Relaxed structures from a DFT study of a Si vacancy near the interface of SiO2 on relaxed Si0.5Ge0.5(001)

They can include metastable forms and reference structures, such as a clean host or a free molecule. Learned potentials proposed many of the starting structures, and made any amorphous part.

A periodic cell (Ge47H4O72Si88, charge -1, net moment 1 μB), relaxed in HSE06:
211
Lattice="11.1006 0 0 0 11.1006 0 0.0499 0.6202 30.3851" pbc="T T T"
O 3.044 0.279 0.231
O 10.445 5.492 0.186
O 0.324 0.101 0.422
Si 1.605 1.107 0.547
Ge 6.454 1.15 0.566
Ge 1.686 7.328 0.581
O 4.821 9.379 0.679
Si 4.71 4.78 0.774
Si 6.614 6.336 0.788
Si 9.645 4.271 0.906
Si 10.131 10.273 0.865
Si 5.687 8.41 1.724
Si 2.87 5.736 1.933
Si 8.282 0.189 1.951
Ge 0.236 2.772 1.964
Ge 5.441 2.849 2.035
Ge 0.197 8.59 2.094
Si 8.243 5.537 2.318
Ge 3.802 1.33 3.248
Si 6.998 9.779 3.243
Si 1.506 4.319 3.317
Ge 4.222 7.193 3.288
Ge 9.694 1.569 3.376
Ge 9.738 7.124 3.36
Si 1.615 10.045 3.423
Si 6.888 4.122 3.546
Ge 5.508 0.094 4.59
Si 2.81 2.942 4.739
Ge 0.043 5.662 4.704
Si 8.351 8.508 4.727
Si 2.859 8.559 4.748
Ge 11.104 0.105 4.758
Ge 5.514 5.668 4.754
Si 8.371 2.91 4.858
Ge 6.961 1.439 6.096
Ge 1.408 1.571 6.127
Ge 1.473 7.092 6.086
Ge 6.994 7.075 6.106
Si 4.208 9.878 6.132
Si 9.693 9.853 6.142
Si 4.119 4.308 6.151
Si 9.737 4.328 6.152
Ge 5.587 2.936 7.479
Ge 0.027 2.965 7.544
Si 2.776 5.671 7.521
Si 8.354 5.679 7.508
Ge 0.04 8.498 7.496
Ge 5.597 8.51 7.51
Si 2.801 11.234 7.483
Si 8.331 11.189 7.525
Ge 4.152 1.545 8.888
Ge 9.697 1.527 8.893
Si 1.43 4.325 8.922
Si 6.998 4.301 8.885
Ge 4.155 7.093 8.879
Ge 9.706 7.094 8.899
Si 1.456 9.871 8.889
Si 6.987 9.859 8.92
Si 8.361 2.95 10.275
Si 2.808 2.97 10.279
Ge 5.568 5.671 10.26
Ge 11.104 5.664 10.296
Si 2.808 8.504 10.279
Si 8.335 8.507 10.282
Ge 0.041 11.231 10.288
Ge 5.58 11.242 10.291
Si 9.695 9.866 11.639
Ge 1.461 1.576 11.691
Ge 7.007 1.572 11.69
Si 4.156 4.33 11.664
Si 9.699 4.295 11.685
Ge 1.443 7.068 11.663
Ge 6.968 7.092 11.67
Si 4.172 9.869 11.659
Si 8.321 5.659 13.033
Ge 11.081 8.477 12.99
Si 8.378 11.234 13.05
Si 2.853 11.25 13.034
Ge 0.041 2.994 13.108
Ge 5.605 3.04 13.058
Si 2.78 5.637 13.075
Ge 5.544 8.501 13.079
Si 1.398 9.877 14.273
Ge 4.262 1.575 14.427
Ge 9.716 7.003 14.408
Si 7.035 9.844 14.408
Ge 9.711 1.57 14.469
Si 6.943 4.436 14.511
Ge 4.073 7.087 14.463
Si 1.459 4.316 14.562
Si 2.622 8.516 15.732
Si 8.327 3.025 15.805
Si 8.397 8.469 15.759
Ge 0.093 11.217 15.768
Ge 5.724 11.24 15.813
Si 2.827 2.863 15.891
Ge 0.059 5.744 15.96
Ge 5.518 5.834 15.951
Ge 3.751 10.255 16.858
Si 2.019 0.849 16.975
Si 10.198 9.418 16.955
Si 0.831 7.758 17.1
Si 7.137 1.564 17.167
Si 4.215 4.263 17.236
Si 6.959 7.322 17.238
Ge 9.825 4.161 17.318
H 10.808 3.092 17.819
O 8.342 0.94 18.124
O 7.651 6.221 18.204
O 6.375 8.474 18.269
H 3.932 9.873 18.321
Si 5.486 2.644 18.399
O 3.264 5.063 18.36
O 9.812 9.874 18.497
O 1.834 0.749 18.639
O 4.319 1.564 18.808
O 1.044 7.655 18.753
Si 8.8 5.468 19.045
Si 8.914 11.003 19.221
O 0.868 5.194 19.536
Si 2.891 1.558 19.561
O 2.216 3.005 19.636
Si 2.349 4.583 19.608
O 9.827 6.603 19.604
O 6.143 3.124 19.802
Si 0.321 6.689 19.83
Si 6.541 9.082 19.758
O 7.608 10.285 19.861
O 9.833 0.667 20.337
O 8.088 4.78 20.336
O 5.104 9.632 20.295
Si 6.656 4.227 20.843
O 7.005 7.919 20.801
O 5.534 5.388 20.905
O 2.96 5.012 21.031
O 3.863 7.437 21.024
O 3.183 1.047 21.051
O 0.641 7.136 21.346
Si 4.161 5.933 21.539
Si 4.3 8.914 21.513
Si 10.434 11.431 21.812
O 3.011 9.743 21.989
O 0.938 11.472 22.044
O 9.99 9.909 22.059
Si 2.532 11.276 22.234
O 6.833 3.496 22.258
Si 6.803 7.934 22.408
O 5.393 8.697 22.709
O 9.771 1.294 22.914
Si 0.498 6.899 22.935
O 6.83 6.448 23.014
O 4.168 5.882 23.149
O 7.985 8.698 23.124
O 10.973 5.455 23.284
Si 9.502 9.101 23.351
O 10.559 7.932 23.586
O 3.098 0.611 23.684
O 1.917 7.079 23.669
Si 6.507 3.072 23.775
O 5.162 2.202 23.867
Si 9.263 1.979 24.283
O 7.663 2.087 24.289
O 9.887 3.438 24.342
Si 3.195 6.374 24.347
Si 7.096 5.918 24.523
Si 10.089 4.999 24.561
Si 4.063 1.397 24.731
O 6.433 4.441 24.654
O 8.688 5.786 24.679
O 9.401 9.963 24.675
O 2.801 5.076 25.195
O 3.932 7.439 25.303
O 3.164 2.502 25.466
O 9.692 1.198 25.627
O 6.495 7.001 25.573
O 10.876 5.255 25.934
O 0.542 10.553 25.906
Si 10.036 10.748 25.892
O 4.742 11.557 25.876
Si 3.176 3.911 26.233
Si 5.173 7.597 26.335
O 5.238 9.151 26.804
O 4.567 4.181 26.994
O 2.852 10.289 27.083
Si 4.446 10.541 27.131
O 9.432 10.157 27.266
Si 1.379 10.87 27.258
O 2.061 3.849 27.359
O 1.252 1.353 27.505
Si 10.606 5.084 27.514
O 4.969 6.688 27.651
O 9.102 5.577 27.861
O 10.764 3.525 27.983
Si 1.121 2.823 28.146
Si 5.158 5.15 28.144
O 6.705 4.706 28.273
O 0.579 6.04 28.263
O 0.663 10.093 28.473
Si 10.201 9.664 28.607
O 4.761 11.117 28.626
O 10.206 8.082 28.85
Si 7.981 5.369 29.008
Si 0.174 7.023 29.496
H 7.078 2.314 29.641
O 4.423 5.01 29.571
O 1.599 2.761 29.667
O 7.428 6.754 29.684
O 9.498 10.401 29.842
O 8.62 4.374 30.133
Si 4.617 11.416 30.271
H 2.754 8.903 30.356

A periodic cell (Ge47H4O72Si88, charge -2), relaxed in HSE06:
211
Lattice="11.1006 0 0 0 11.1006 0 0.0499 0.6202 30.3851" pbc="T T T"
O 10.458 5.438 0.134
O 3.061 0.18 0.184
O 0.336 0.116 0.407
Ge 6.464 1.17 0.574
Ge 1.667 7.332 0.589
O 4.879 9.348 0.634
Si 1.677 1.043 0.671
Si 4.727 4.797 0.771
Si 6.625 6.337 0.783
Si 9.651 4.254 0.913
Si 10.149 10.285 0.86
Si 5.711 8.402 1.72
Si 8.29 0.198 1.948
Si 2.866 5.735 1.918
Ge 0.218 2.756 1.994
Ge 5.498 2.905 2.045
Ge 0.17 8.583 2.105
Si 8.252 5.544 2.31
Ge 3.773 1.427 3.083
Si 6.986 9.799 3.235
Si 1.487 4.335 3.314
Ge 9.709 7.139 3.336
Ge 4.204 7.209 3.274
Si 1.619 10.09 3.277
Ge 9.677 1.565 3.401
Si 6.914 4.153 3.547
Ge 5.441 0.139 4.505
Si 2.821 2.954 4.7
Ge 0.02 5.685 4.688
Ge 5.5 5.68 4.737
Si 8.333 8.522 4.72
Si 2.789 8.595 4.683
Ge 0.009 11.159 4.714
Si 8.358 2.914 4.87
Ge 6.917 1.434 6.064
Ge 1.402 1.564 6.071
Si 4.101 4.319 6.134
Si 9.732 4.337 6.143
Ge 1.467 7.106 6.062
Ge 6.976 7.087 6.091
Si 4.171 9.893 6.068
Si 9.678 9.871 6.128
Si 2.785 11.24 7.449
Ge 5.567 2.942 7.46
Ge 0.031 2.961 7.511
Si 2.757 5.68 7.505
Si 8.339 5.687 7.494
Ge 0.024 8.505 7.475
Ge 5.567 8.534 7.469
Si 8.3 11.196 7.503
Ge 4.132 1.548 8.867
Ge 9.682 1.535 8.863
Si 1.42 4.323 8.905
Si 6.982 4.306 8.868
Ge 4.137 7.111 8.854
Ge 9.693 7.101 8.884
Si 1.441 9.879 8.867
Si 6.961 9.866 8.901
Ge 5.55 5.682 10.237
Si 2.794 2.971 10.269
Si 8.35 2.955 10.258
Ge 11.09 5.665 10.277
Si 2.792 8.514 10.265
Si 8.315 8.512 10.264
Ge 0.023 11.237 10.266
Ge 5.558 11.246 10.276
Si 4.143 4.336 11.648
Ge 1.429 7.07 11.647
Si 9.68 9.87 11.622
Ge 1.446 1.575 11.678
Ge 6.994 1.574 11.673
Si 9.686 4.299 11.673
Ge 6.953 7.094 11.656
Si 4.154 9.876 11.651
Ge 5.593 3.045 13.044
Si 8.307 5.662 13.022
Ge 11.066 8.48 12.976
Si 8.364 11.235 13.037
Si 2.835 11.252 13.03
Ge 0.028 2.996 13.096
Si 2.768 5.641 13.065
Ge 5.53 8.504 13.068
Si 1.383 9.875 14.269
Ge 4.25 1.58 14.417
Ge 9.701 7.007 14.399
Si 7.023 9.845 14.4
Ge 9.699 1.569 14.457
Si 6.932 4.438 14.503
Ge 4.062 7.089 14.459
Si 1.447 4.318 14.551
Si 2.608 8.515 15.731
Si 8.316 3.023 15.796
Si 8.383 8.47 15.758
Ge 0.08 11.217 15.765
Ge 5.714 11.244 15.805
Si 2.815 2.867 15.886
Ge 5.51 5.836 15.949
Ge 0.048 5.747 15.95
Ge 3.742 10.257 16.853
Si 2.008 0.851 16.969
Si 10.187 9.414 16.951
Si 0.819 7.755 17.104
Si 7.13 1.563 17.163
Si 4.208 4.259 17.23
Si 6.953 7.32 17.247
Ge 9.818 4.157 17.306
H 10.804 3.09 17.808
O 8.337 0.942 18.125
O 7.651 6.217 18.211
O 6.375 8.46 18.3
H 3.927 9.876 18.318
Si 5.478 2.64 18.393
O 3.273 5.059 18.371
O 9.795 9.865 18.496
O 1.825 0.753 18.637
O 4.318 1.553 18.807
O 1.032 7.646 18.76
Si 8.798 5.453 19.044
Si 8.907 11.001 19.218
O 0.876 5.181 19.541
Si 2.89 1.547 19.559
Si 2.36 4.578 19.617
O 9.826 6.58 19.619
O 2.229 3 19.652
O 6.117 3.13 19.803
Si 0.321 6.672 19.837
Si 6.547 9.078 19.783
O 7.599 10.295 19.868
O 9.837 0.658 20.331
O 8.084 4.761 20.334
O 5.107 9.614 20.327
Si 6.649 4.22 20.846
O 7.037 7.935 20.838
O 5.541 5.394 20.923
O 3.178 1.025 21.047
O 2.966 5.01 21.042
O 3.869 7.43 21.088
O 0.645 7.106 21.356
Si 4.168 5.918 21.574
Si 4.315 8.908 21.558
Si 10.432 11.408 21.805
O 3.03 9.742 22.034
O 9.982 9.883 22.038
O 0.935 11.447 22.044
Si 2.531 11.275 22.246
O 6.817 3.484 22.258
Si 6.831 7.938 22.446
O 5.419 8.699 22.746
O 9.765 1.268 22.906
Si 0.516 6.878 22.949
O 6.855 6.444 23.033
O 4.175 5.825 23.183
O 8.009 8.693 23.187
O 10.995 5.441 23.324
Si 9.535 9.099 23.362
O 10.591 7.929 23.59
O 3.083 0.644 23.689
O 1.941 7.056 23.671
Si 6.502 3.065 23.78
O 5.12 2.258 23.893
O 7.619 2.013 24.254
Si 9.225 1.96 24.259
O 9.775 3.449 24.26
Si 3.2 6.338 24.376
Si 7.134 5.922 24.547
Si 10.086 4.973 24.582
O 6.509 4.428 24.668
O 8.729 5.836 24.718
O 9.497 9.998 24.661
Si 4.043 1.416 24.754
O 2.771 5.06 25.237
O 3.945 7.412 25.314
O 3.135 2.493 25.52
O 9.681 1.229 25.621
O 6.509 6.998 25.583
O 0.588 10.661 25.94
Si 10.079 10.791 25.903
O 4.748 11.558 25.862
O 10.883 5.098 25.962
Si 3.173 3.905 26.286
Si 5.186 7.593 26.345
O 5.249 9.152 26.781
O 4.596 4.197 26.974
O 2.877 10.303 27.112
Si 4.472 10.548 27.134
O 9.463 10.164 27.252
Si 1.413 10.9 27.322
O 2.12 3.849 27.468
O 1.308 1.367 27.643
Si 10.636 5.045 27.56
O 4.988 6.693 27.663
O 9.125 5.533 27.871
O 10.838 3.529 28.131
Si 5.18 5.149 28.148
O 0.589 6.086 28.217
Si 1.201 2.832 28.307
O 6.726 4.702 28.258
O 0.677 10.058 28.475
Si 10.206 9.666 28.612
O 4.832 11.124 28.609
O 10.183 8.084 28.86
Si 7.995 5.353 29.02
Si 0.174 7.028 29.487
H 7.089 2.291 29.63
O 4.443 5.001 29.566
O 7.444 6.746 29.674
O 1.705 2.773 29.815
O 9.506 10.435 29.824
O 8.608 4.355 30.15
Si 4.653 11.399 30.266
H 2.726 8.916 30.36

A periodic cell (Ge94H8O144Si177, charge +2), relaxed in HSE06:
423
Lattice="11.1006 11.1006 0 -11.1006 11.1006 0 0.0499 0.6202 30.3851" pbc="T T T"
O -7.481 11.35 0.011
O 1.748 2.011 0.116
O -0.653 5.515 0.058
O -0.541 16.576 0.139
H 2.69 19.506 0.055
O -0.127 11.482 0.3
Ge 1.695 7.325 0.445
O 5.404 9.207 0.407
O 3.545 10.956 0.443
O -5.913 9.342 0.467
Ge -4.338 12.303 0.474
Ge 6.617 12.291 0.465
Ge 1.725 18.4 0.468
Si 4.756 4.818 0.719
Si -4.479 6.357 0.685
Si 4.712 15.913 0.683
Si -4.45 17.44 0.74
Si -1.141 10.286 0.775
Si 0.972 12.589 0.797
Si -1.585 4.496 0.885
Si -1.531 15.547 0.911
Si 9.631 9.872 0.994
Si -8.446 12.07 1.097
Si -5.29 8.381 1.647
Si 5.862 8.323 1.711
Si 2.894 5.779 1.845
Si 2.718 11.435 1.808
Ge 0.136 8.584 1.893
O -9.405 10.977 1.86
Ge -5.365 14.076 1.876
Ge 5.634 14.057 1.897
Si 2.871 16.835 1.883
Si -2.823 11.276 2.03
Si 8.162 11.312 2.034
Ge 0.064 19.466 1.969
Ge -0.12 14.124 2.129
Ge -0.149 3.132 2.163
Si -2.899 5.731 2.316
Si -2.889 16.743 2.305
Ge -7.068 12.825 3.031
Ge -6.873 7.239 3.177
Ge 4.247 7.211 3.224
Si -4.13 9.77 3.237
Si -9.802 9.998 3.169
Si 1.527 4.418 3.272
Ge -1.365 7.247 3.329
Si 6.962 9.747 3.318
Si 1.551 9.909 3.281
Ge 4.123 12.721 3.27
Si 1.46 15.481 3.3
Ge -1.47 1.546 3.419
Ge -1.495 12.674 3.473
Si -4.127 15.275 3.545
Si 6.936 15.322 3.502
Ge -1.439 18.214 3.45
Si -8.294 8.657 4.545
Ge -5.665 11.233 4.467
Ge 5.517 11.211 4.636
Ge -0.012 0.128 4.741
Si 2.803 3.007 4.657
Ge -5.6 5.737 4.701
Ge -0.009 5.728 4.671
Ge 5.528 5.688 4.709
Si 2.863 8.549 4.685
Si -2.76 8.568 4.744
Ge 0.056 11.228 4.685
Si 2.788 14.11 4.707
Ge 0.054 16.795 4.745
Si 8.342 8.547 4.801
Si -2.783 2.966 4.872
Si -2.768 14.023 4.928
Si -6.975 9.938 6.014
Ge 1.462 18.306 6.023
Ge 1.441 1.588 6.06
Si 4.121 4.345 6.105
Si -1.368 4.356 6.128
Ge -4.11 7.102 6.084
Ge 1.474 7.122 6.06
Si -1.38 9.906 6.103
Si 4.157 9.894 6.11
Ge -4.234 12.562 6.071
Ge 6.945 12.575 6.124
Ge 1.438 12.671 6.088
Si 4.115 15.475 6.106
Ge -4.126 18.176 6.122
Si 9.693 9.897 6.166
Si -1.368 15.444 6.17
Ge -5.553 8.565 7.421
Ge 0.04 2.982 7.492
Si -2.762 5.702 7.498
Si 2.769 5.692 7.49
Ge 0.018 8.519 7.476
Ge 5.569 8.534 7.491
Si -2.789 11.225 7.471
Si 8.333 11.236 7.541
Si -8.31 11.258 7.463
Si 2.794 11.252 7.487
Ge -5.564 14.058 7.475
Ge 0.043 14.07 7.516
Ge 5.549 14.089 7.471
Si -2.751 16.793 7.523
Si 2.769 16.853 7.466
Ge 0.035 19.637 7.507
Ge -6.951 7.145 8.845
Si -4.113 4.324 8.873
Si 1.43 4.338 8.89
Ge -1.402 7.11 8.886
Ge 4.14 7.111 8.866
Si -9.653 9.905 8.885
Si -4.134 9.879 8.856
Si 1.441 9.88 8.876
Si 6.975 9.877 8.9
Ge -6.973 12.664 8.889
Ge -1.419 12.651 8.86
Ge 4.144 12.667 8.886
Ge 9.713 12.668 8.886
Si -4.122 15.408 8.872
Si 1.436 15.465 8.87
Ge -1.4 18.215 8.901
Si -2.798 8.524 10.25
Ge -5.545 16.786 10.249
Ge 5.558 16.811 10.237
Si -2.747 2.973 10.268
Si 2.784 2.986 10.278
Ge 0.002 5.673 10.275
Si 2.787 8.51 10.273
Si 8.317 8.525 10.277
Ge 0.016 11.242 10.264
Ge -5.519 11.255 10.267
Ge 5.581 11.261 10.284
Si -2.754 14.06 10.263
Si 2.793 14.104 10.258
Ge 0.009 16.776 10.279
Si 2.797 19.628 10.273
Ge 0.038 22.359 10.291
Si -6.929 9.887 11.644
Si -1.427 9.873 11.616
Si 4.161 9.88 11.639
Si 4.15 15.457 11.641
Si -1.415 20.983 11.628
Si -1.405 4.315 11.674
Ge -4.14 7.111 11.663
Ge 1.434 7.068 11.663
Ge -9.654 12.697 11.7
Ge -4.099 12.675 11.683
Ge 1.442 12.689 11.665
Ge 7.01 12.681 11.687
Si -6.955 15.443 11.654
Si -1.407 15.406 11.662
Ge -4.147 18.203 11.664
Ge 1.439 18.18 11.66
Si -2.78 5.677 13.026
Ge -0.044 8.478 12.979
Si -2.731 11.232 13.047
Si -8.251 11.262 13.027
Si 2.838 11.255 13.015
Ge 5.595 14.158 13.04
Si -2.786 16.765 13.018
Ge -0.038 19.584 12.988
Ge 0.02 3.006 13.115
Si 2.776 5.643 13.082
Ge -5.57 8.513 13.078
Ge 5.52 8.507 13.075
Si 8.376 11.237 13.054
Ge -5.507 14.147 13.051
Ge 0.02 14.095 13.095
Si 2.78 16.749 13.075
Si 1.39 9.867 14.261
Si 1.394 20.983 14.261
Ge -1.393 7.007 14.422
Si -4.071 9.842 14.412
Si 7.024 9.838 14.399
Ge -6.844 12.678 14.425
Ge 4.252 12.68 14.402
Ge -1.407 18.101 14.408
Ge 4.062 7.094 14.479
Ge -1.395 12.66 14.468
Ge 9.704 12.67 14.478
Si 1.446 15.415 14.541
Si -4.156 15.541 14.5
Si 6.943 15.548 14.494
Ge 4.07 18.197 14.471
Si 1.451 4.321 14.563
Si 2.608 19.626 15.73
Si -2.722 8.462 15.782
Si 2.6 8.515 15.752
Ge -5.385 11.24 15.815
Ge 0.088 11.193 15.762
Ge 5.717 11.246 15.793
Si -2.779 14.123 15.799
Si 8.317 14.136 15.799
Si -2.742 19.552 15.772
Ge 0.09 22.307 15.771
Si -8.277 13.965 15.886
Si 2.817 13.961 15.866
Ge 0.05 5.739 15.977
Ge 5.522 5.835 15.959
Ge 0.036 16.827 15.953
Ge 5.528 16.938 15.955
Ge 3.756 10.256 16.85
Ge -7.353 10.254 16.866
Si -0.931 20.499 16.938
Si -0.907 9.395 16.967
Si 2.016 11.943 16.953
Si -9.083 11.953 16.973
Si 0.806 18.846 17.082
Si 0.821 7.736 17.16
Si -3.962 12.664 17.169
Si 7.135 12.668 17.157
Si -6.872 15.346 17.228
Si 4.222 15.344 17.203
Ge -1.27 4.137 17.322
Si -4.141 7.308 17.29
Si 6.952 7.298 17.304
Ge -1.27 15.225 17.325
H -0.282 3.053 17.773
H -0.272 14.149 17.771
O -2.743 12.027 18.091
O 8.369 12.043 18.071
O -3.412 6.196 18.213
O -3.435 17.252 18.198
H -7.161 9.858 18.326
H 3.959 9.872 18.311
O 3.3 16.169 18.324
O 3.317 5.074 18.354
O -4.726 8.421 18.355
O 6.396 8.388 18.406
Si -5.619 13.725 18.412
Si 5.466 13.72 18.39
O -1.312 9.848 18.498
O -1.358 20.924 18.474
O 1.82 11.838 18.61
O -9.271 11.87 18.631
O 1.016 18.74 18.729
O 1.027 7.614 18.814
O -6.752 12.598 18.793
O 4.321 12.611 18.783
Si -2.29 5.417 19.069
Si -2.304 16.506 19.072
Si -2.202 10.992 19.208
Si 8.883 10.991 19.186
O 0.911 5.125 19.487
Si 2.889 12.63 19.536
O 0.899 16.259 19.464
Si 2.417 4.581 19.61
Si -8.176 12.625 19.559
O 2.26 14.095 19.58
Si 2.388 15.672 19.569
O -1.268 17.634 19.621
O 2.337 3.002 19.654
O -1.251 6.515 19.669
Si -4.541 9.064 19.833
O 7.535 10.36 19.824
O -5.046 14.262 19.828
O 6.045 14.262 19.798
Si 0.333 17.735 19.799
Si 0.347 6.589 19.88
Si 6.539 9.093 19.859
O -3.518 10.306 19.852
O -3.02 4.703 20.331
O -1.278 11.749 20.317
O 9.838 11.71 20.295
O -5.976 9.591 20.396
O 5.065 9.565 20.366
O -3.035 15.832 20.359
Si 6.628 15.319 20.848
O -4 7.954 20.897
Si -4.47 15.306 20.897
O 5.584 16.551 20.944
O 2.988 5.055 21.027
O 7.114 8.087 21.009
O -7.92 12.077 21.039
O 3.14 12.121 21.03
O 3.002 16.092 20.992
O -5.54 16.498 21.076
O 3.834 18.534 21.117
O 0.709 18.132 21.311
O 0.698 6.892 21.427
O 3.925 7.428 21.386
Si -6.774 8.886 21.624
Si 4.174 17.019 21.558
Si 4.168 5.876 21.725
Si 4.322 8.958 21.682
Si 10.418 11.329 21.763
Si -0.711 11.379 21.794
O -1.073 9.821 21.992
O -10.186 11.404 22.022
O -1.111 20.894 21.993
O -8.026 9.751 22.145
O 2.991 9.767 22.077
O 0.882 11.496 22.062
Si 2.476 11.298 22.239
Si -8.59 11.272 22.255
O -4.301 14.533 22.294
O 6.756 14.556 22.251
Si -4.213 7.939 22.506
Si 6.858 8.138 22.612
O -5.674 8.6 22.802
O 5.458 8.937 22.861
O 9.688 12.245 22.866
O -1.482 12.283 22.881
Si 0.519 17.866 22.886
Si 0.506 6.731 23.024
O -4.049 6.444 23.09
O 4.182 16.883 23.168
O -4.331 17.727 23.157
O 4.044 5.601 23.32
O -3.113 8.818 23.256
Si -1.533 9.047 23.319
O -0.073 16.409 23.252
O 8.041 8.855 23.429
Si -1.469 20.163 23.376
O -0.014 5.295 23.548
O -0.645 7.739 23.483
O -0.607 18.836 23.468
O 3.014 11.796 23.678
O -8.123 11.854 23.692
O 1.911 18.097 23.666
O 1.888 6.989 23.822
Si 6.463 14.141 23.774
Si -4.658 14.187 23.826
O 5.03 13.44 23.953
O -6.098 13.49 23.994
O -1.488 3.371 24.144
Si -1.978 13.016 24.225
O 7.513 12.992 24.201
Si 9.118 12.965 24.18
O -1.421 14.504 24.209
O -3.584 13.088 24.317
Si 3.188 17.386 24.342
Si 3.122 6.208 24.514
Si -1.04 16.018 24.489
Si -3.856 5.87 24.595
O -1.32 9.908 24.627
Si -3.961 17.059 24.583
Si -1.006 4.775 24.708
O 6.59 15.489 24.676
O -4.589 15.57 24.677
O -2.36 16.932 24.656
O -1.031 21.011 24.65
Si 3.971 12.528 24.751
Si -7.159 12.567 24.78
O -2.279 5.75 24.939
O 2.749 16.111 25.213
O 3.942 18.446 25.294
O 3.965 7.299 25.353
O 2.646 5.025 25.522
O -4.557 6.93 25.61
O -1.45 12.293 25.57
O 9.613 12.274 25.558
O 3.054 13.534 25.612
O -8.064 13.528 25.726
O -4.539 18.064 25.727
O -6.412 11.51 25.772
O 4.679 11.511 25.816
Si -0.946 10.799 25.866
Si 10.27 10.853 25.901
O -0.24 16.151 25.883
O -0.25 4.533 26.129
O 0.66 10.761 26.05
O -10.35 11.022 26.203
Si -5.902 7.542 26.289
Si 3.143 14.986 26.282
Si 5.186 7.549 26.377
Si 3.13 3.833 26.506
O -5.828 9.108 26.69
O 5.214 9.119 26.776
O 4.593 15.27 26.936
O -6.468 15.259 26.997
Si -6.518 10.527 27.058
Si 4.483 10.532 27.099
O -1.632 10.185 27.2
O 9.583 10.173 27.213
O 2.896 10.34 27.338
O -8.097 10.35 27.399
Si 1.43 10.966 27.452
O 2.142 15.016 27.527
Si -0.493 16.174 27.462
Si -9.551 10.972 27.604
Si -0.393 4.81 27.706
O 4.958 6.693 27.733
O 4.976 17.79 27.651
O 1.361 12.526 27.803
O -1.985 16.701 27.819
O 2.338 3.712 27.918
O -1.909 5.335 27.956
O 0.614 6.014 28.142
O -0.289 14.688 28.105
Si -5.921 16.244 28.144
Si 5.151 16.241 28.088
O 0.546 17.251 28.113
O -9.605 12.413 28.295
Si 1.179 14.024 28.329
O -4.374 15.825 28.297
O 6.696 15.787 28.261
O -5.851 11.122 28.428
O 5.03 11.144 28.523
Si -0.941 9.671 28.558
O 0.612 10.156 28.592
Si -0.863 20.782 28.592
O 0.718 21.108 28.611
O -0.046 3.507 28.662
O -0.88 8.072 28.703
Si 1.416 2.796 28.877
O -0.969 19.225 28.94
Si -3.137 5.338 28.99
Si -3.102 16.533 28.966
Si 0.187 7.025 29.337
Si 0.172 18.144 29.404
O 4.407 16.086 29.519
O -3.63 6.777 29.606
H 7.446 13.384 29.632
O -6.667 16.063 29.569
O -3.621 17.933 29.646
H -3.532 13.455 29.651
O -1.76 10.293 29.801
O 9.483 10.518 29.785
O 1.582 14.025 29.888
Si -5.949 11.373 30.04
O -2.49 15.579 30.139
Si 5.044 11.26 30.152
O -2.614 4.428 30.25
H 2.777 8.937 30.297
